Calculated properties

a free-standing (001) film of 6 cation layers cut from polar orthorhombic (Pca21) Hf0.5Zr0.5O2, polar axis c, Hf and Zr in alternate planes, with 1 × (3 O replaced by 2 N) on each face per 26 Å² cell, faces named by its polarization as cut
functional: r²SCAN+rVV10
remark: not checked against measurements; the film left that phase as it relaxed, and what it became depends on the search
expansion (+) or contraction (−) of the 1–2 cation layer spacing relative to bulk (numbering starts at the face the polarization points toward): -10.2 %
expansion (+) or contraction (−) of the 2–3 cation layer spacing relative to bulk (numbering starts at the face the polarization points toward): 11.1 %
expansion (+) or contraction (−) of the 3–4 cation layer spacing relative to bulk (numbering starts at the face the polarization points toward): -8.4 %
expansion (+) or contraction (−) of the 4–5 cation layer spacing relative to bulk (numbering starts at the face the polarization points toward): 11.0 %
expansion (+) or contraction (−) of the 5–6 cation layer spacing relative to bulk (numbering starts at the face the polarization points toward): -11.3 %

an O vacancy near the interface of amorphous SiO2 on amorphous InGaZnO4, 2.2 Å into the amorphous InGaZnO4 from interface 2, at a site bonded to 1 Ga + 2 Zn
functional: HISS
remark: one site in one model; the glass itself may hold the carrier; the defect moves or rebonds away from this site; not converged with the cell's size; an unsure charge correction; a lower structure may be missing; the same calculation in HSE06 missed its lab check
(+2/0) charge transition level above the VBM of amorphous InGaZnO4: 3.36 eV

gaseous Hf(OtBu)4, name: tetrakis(tert-butoxo)hafnium
functional: PBE0-D3(BJ)//ωB97X-D3(BJ)
remark: not checked against measurements; the ion is at best metastable
adiabatic electron affinity: -0.65 eV
E(neutral) − E(anion) at the anion's equilibrium geometry: 1.55 eV

MgZn2-type ScRu2
functional: RPBE
remark: not checked against measurements
electron-phonon mass enhancement parameter λ: 0.901
transport electron-phonon coupling constant λ_tr along a: 0.865
transport electron-phonon coupling constant λ_tr along c: 0.885
Allen-Dynes logarithmic average phonon frequency: 14.3 meV

the gas-phase ion-pair formation e⁻ + HNC → NH⁻ + C⁺ + e⁻, parent molecule: hydrogen isocyanide
functional: CCSD(T)//ωB97X-D3(BJ)
remark: not checked against measurements
minimum energy thermochemically required for the reaction at 0 K: 19.87 eV

a free-standing (111) film of 5 cation layers cut from polar orthorhombic (Pca21) HfO2, polar axis c, with 2 × (O replaced by 2 F) on each face per 45 Å² cell
functional: one-shot HSE06 on r²SCAN+rVV10 orbitals and geometries
remark: not checked against measurements; it may have no barrier to the lower form; only metastable; the k-mesh can miss a band edge
ionization energy at the positive polar face: 8.32 eV
IP (P⁻ surface): 9.97 eV
χ (P⁺ surface): 3.30 eV
χ (P⁻ surface): 4.95 eV
computed energy band gap (counting any surface states): 5.02 eV

perovskite CaTiO3, (110) film at 0% biaxial strain, space group P-1, pseudocubic axes a ≤ b
functional: PBEsol on r²SCAN+rVV10 geometries
remark: not checked against measurements
site-averaged aa component of the Ca Born effective charge tensor: 2.42 e
mean Born charge of calcium in the b direction: 2.45 e
average Born effective charge of Ca along the c axis: 2.45 e
site-averaged aa component of the Ti Born effective charge tensor: 7.01 e
mean Born charge of titanium in the b direction: 6.97 e
average Born effective charge of Ti along the c axis: 6.98 e

hydroxylated rutile SnO2(110), with 4.7 terminal OH and 4.7 bridging OH per nm², after adsorbing 0.8 HF per nm², removal of one surface atom as H2O(g), 1.29 nm² cell
functional: r²SCAN+rVV10
remark: not checked against measurements; an upper bound; sensitive to the slab's thickness
removal energy at the easiest site found, with any ligands taken from the surface: 0.71 eV

interstitial oxygen in amorphous InGaZnO4 quenched at 270 K/ps, at a site where it rests at charge 0 as a peroxide ion, with O bonded to Ga at 1.90 Å, Ga at 2.04 Å, and O bonded to In at 2.31 Å, Zn at 2.31 Å, In at 2.63 Å
functional: HISS
remark: a learned potential made the glass; not checked against measurements, and a related check on crystals missed; a single hole may be bound too weakly; one site in one model
effective electron correlation energy (U): -1.56 eV

polar Pca2₁ phase of ZrO2 with 12.5 cat.% Gd and 12.5 cat.% Ta, stress-free, one quasi-random Zr24Gd4Ta4O64 cell, lowest unconstrained path found for polarization reversal in 32 formula units
functional: DFT (LDA)
remark: not checked against measurements; the saddle is unconfirmed
polarization reversal barrier: 15.6 meV per formula unit

amorphous In-Ga mixed oxide with a molar In-to-Ga ratio of 2:1, O atom (bonded to 3 In and 1 Ga; 3.40 Å from the defect) at interstitial H (charge -1; as H on metal; nearest metals Ga at 1.8 Å, In at 1.8 Å, In at 2.9 Å, Ga at 3.0 Å and Ga at 3.3 Å)
functional: DFT (r2SCAN)
remark: such values missed their lab check; a learned potential made the glass; usually not the lowest form at this charge
oxygen-17 quadrupolar coupling C_Q: 3.13 MHz
EFG tensor asymmetry: 0.57

Pt lattice-matched in-plane to an Al(111) substrate
functional: r²SCAN+rVV10
lattice misfit of the film to the substrate, relative to the film's own fcc (111) (positive = film under tensile strain): 1.6 %

diamond cubic Si [Fd-3m], interstitial Zn
functional: r²SCAN with HSE06 band edges
remark: a lower state may be missing; a further charge may be stable
minimum stable charge state: 0.00 e

low-cristobalite SiO2 (101) facet terminated by single silanols at 4.9/nm², C atom (in C4H12NOSi; bonded to 3 H and Si) of the adsorbed product of the step O-SiMe2(NMe2)* + N2O → O-SiMe(NMe2)(OMe)* + N2 (earlier: SiMe2(NMe2)2 binds at O-H and loses NMe2 as HNMe2), coverage 0.61 per nm²
functional: PBEsol ΔSCF on r²SCAN+rVV10 geometries
remark: its lab check passed, but had no case like this; the product may have lower forms
carbon 1s ionisation energy referred to the adsorbate-free surface's vacuum level after calibration against a single measured line: 290.42 eV

amorphous In-Ga-Zn-O (In:Ga:Zn = 2:1:1), O atom (neighbours Ga at 1.90 Å (which has 4 O), In at 2.06 Å (4 O), In at 2.14 Å (6 O); 2.94 Å from the defect) at an O vacancy holding one H (charge +1; as H on metal; the missing O was bonded to 1 In, 1 Ga and 1 Zn; nearest metals Ga at 1.8 Å, In at 2.3 Å, Zn at 2.6 Å, Ga at 3.3 Å and Zn at 3.5 Å)
functional: DFT (r2SCAN)
remark: not checked against measurements; a learned potential made the glass; without the cell's charged background, about 0.2 eV higher per unit of positive charge; with the core hole its sign may differ
initial-state O 1s core-level shift (CLS) from the mean O binding energy in the defect-free film: 0.11 eV
initial-state oxygen 1s core-electron binding energy minus that of the same atom without the defect: 0.39 eV

reactant complex of the gas-phase reaction Al(CH3CH(CH3)O)(CH3)2 + Si(OCH3)(OSiH3)3 → Al(CH3O)(CH3)2 + Si(OSiH3)3(OCH(CH3)2), singlet; second reactant: a molecular model of a methoxy group; surface modeled: silica
functional: PBE0-D3(BJ)//ωB97X-D3(BJ)
remark: not checked against measurements
relative enthalpy ΔH at 298 K (isolated reactants taken as zero): -96.1 kJ mol⁻¹

cubic Cu [Fm-3m], Sc_Cu at the ESF on the (111) plane
functional: PBEsol on r²SCAN geometries
remark: not checked against measurements
segregation energy at the site closest to the fault plane (negative = bound): -0.048 eV

amorphous Ga2O3, O atom (bonded to 3 Ga; to 4 Ga without the defect; 3.31 Å from the defect) at interstitial H (charge +1; as a hydroxyl; nearest metals Ga at 2.4 Å, Ga at 2.5 Å, Ga at 2.6 Å, Ga at 2.7 Å and Ga at 3.2 Å)
functional: LAK on r²SCAN geometries
remark: such values missed their lab check; a learned potential made the glass
oxygen-17 quadrupolar coupling C_Q: 3.71 MHz

monoclinic P21/c Hf0.5Zr0.5O2 with 3.12% cation-site Mg doping and 1.56% of O sites vacant for charge compensation, clamped to the polar phase's (111) plane at +1% biaxial strain, in its own lowest orientation, one quasi-random Zr16Hf15MgO63 cell
functional: HSE06 on r²SCAN+rVV10 geometries
remark: not checked against measurements
computed energy band gap (counting any defect levels): 5.30 eV

orthorhombic niobium platinum germanide NbPtGe [Pnma], r2SCAN structure, axes b < a < c
functional: HSE06 + Boltzmann transport with a constant mean free path
remark: the same calculation in r2SCAN missed its lab check
ordinary Hall effect (OHE) coefficient in a weak a-axis magnetic field at 295 K (negative for electrons): -1.61 ×10⁻¹⁰ m³/C
weak-field ordinary Hall coefficient at 295 K with the magnetic field along the b axis: -7.98 ×10⁻¹⁰ m³/C
295 K low-field ordinary Hall coefficient (B along c, electrons negative, holes positive): -3.86 ×10⁻¹⁰ m³/C
ordinary Hall effect (OHE) coefficient averaged over orientations at 295 K (weak field, negative for electrons): -4.48 ×10⁻¹⁰ m³/C

gaseous CF2Br2⁺, doublet, cation of: dibromodifluoromethane
functional: ωB97X-D3(BJ)
ZPE correction: 0.330 eV
lowest harmonic vibrational frequency: 187 cm-1
highest vibrational frequency in the harmonic approximation: 1345 cm-1

clean (0001) facet of Ru, reaction TiCl4 → TiCl4* (between the inhibitors) at a full inhibitor layer of bis(dimethylamino)dimethylsilane (bound by SiMe2(NMe2)2 → SiC6H17N2* + ½ H2; 1.9 per nm²), 1.57 nm² cell, gas at 10 Pa
functional: transition-state theory on rev-vdW-DF2//r²SCAN+rVV10
remark: not checked against measurements; from a constrained structure, not a true saddle; the inhibitors move aside, over an unknown barrier; the top may be a constrained point on the way into the layer; with estimated vibrations
base-10 logarithm of the reactive sticking coefficient, 250 °C: -0.7

Al(CH2CHCH2)I on the Al/Ni-terminated (110) surface of NiAl
functional: RPBE//rev-vdW-DF2
remark: the same calculation in rev-vdW-DF2 missed its lab check
energy of formation from Al(s), CH4(g), HI(g) and H2(g): 1.99 eV

cleavage of adsorbed TaNI into adsorbed TaI and one N adatom on the N-terminated (10-11) face of epsilon-TaN
functional: rev-vdW-DF2
remark: the saddle has no imaginary mode on a rigid slab
breaking Ta-N bond distance at the TS: 3.46 Å
net Bader charge of the adsorbate at the transition state: -0.65 e
ΔE_ZPE‡ for the forward reaction: -0.03 eV

cubic indium antimonide InSb [F-43m], (111) ESF
functional: DFT (r2SCAN)
expansion normal to the fault plane: 0.019 Å
change in electron potential energy across the fault in the direction of the cation face: 0.000 eV

free pair of neutral carbon and lanthanum atoms, lowest electronic state found, relative to the separate atoms
functional: scalar-relativistic Hartree-Fock
remark: not checked against measurements
pair interaction energy at an interatomic distance of 1.6 Å: 0.785 eV

free pair of neutral vanadium and xenon atoms, lowest electronic state found, head-on collision, by centre-of-mass energy
functional: scalar-relativistic Hartree-Fock
remark: not checked against measurements
distance of closest approach at 1000 eV: 0.619 Å
distance of closest approach at 3000 eV: 0.4361 Å

Pt(111) with 0.9×10¹⁴ cm⁻² Br adsorbed on the terrace, etch step *Pt + *Br → PtBr(g) (the Pt is an adatom, and takes Br from the terrace), 1.07 nm² cell
functional: rev-vdW-DF2//r²SCAN+rVV10
remark: not checked against measurements; another form of the site takes a further ligand with no barrier; its electronic state is in doubt; the open-shell product is less sure; the saddle may be that of another motion
overall barrier including desorption (largest rise from any state to a later one): 4.27 eV

monoclinic CuAl intermetallic [C2/m], (110) surface plane, outer planes as cut: Cu/Al/Al/Al at depths of 0.0/0.5/0.9/1.4 Å, axes: 12.1 × 4.1 × 6.9 Å
functional: RPBE//rev-vdW-DF2
remark: not checked against measurements
E_surf (at mid-range chemical potentials): 1.41 J/m²

an adlayer of CN on Ru/Si-terminated CsCl-type RuSi(110), 0.97 nm² cell
functional: r²SCAN+rVV10//rev-vdW-DF2
remark: not checked against measurements
E_f/adsorbate (mean) at 1.0 per nm², gas references CH4, NH3 and H2: 2.94 eV
E_f/adsorbate (mean) at 3.1 per nm², gas references CH4, NH3 and H2: 3.00 eV
E_f/adsorbate (mean) at 4.1 per nm², gas references CH4, NH3 and H2: 3.00 eV

gas-phase reaction Ir(acac)(cod) + NH3 → Ir(NH2)(cod) + Hacac, acac: acetylacetonato, cod: 1,5-cyclooctadiene
functional: ωB97M(2)//PBE0-D3(BJ)
remark: not checked against measurements; a species has a lower, rearranged form
ΔH(298 K) of reaction: 192.1 kJ mol⁻¹

AlN (wurtzite), In content 33.3% of cation sites, (0001) film at +3% biaxial strain, one quasi-random Al32In16N48 cell, uniform polarization reversal through the layered hexagonal structure
functional: DFT (r2SCAN)
remark: not checked against measurements
polarization reversal barrier: 339.2 meV per formula unit
E_reversed − E_initial (dopants fixed in place): -0.1 meV per formula unit
half of the polarisation reversal 2P_s along the c-axis: 112.4 μC/cm2